Computed values

TaPt6Al in P4/mmm, (113) surface
functional: DFT (r2SCAN)
specific surface energy: 2.02 J/m²